First-principles data

Calculations on InGaB2As3Sb (space group P1, #1) with r²SCAN yield a density of 5.650 g/cm³, a mean distance to the nearest neighbour of 2.232 Å, a lattice constant a of 6.650 Å, a lattice constant b of 7.561 Å, a lattice constant c of 7.808 Å and a mean distance from In to its 4 nearest neighbours of 2.610 Å.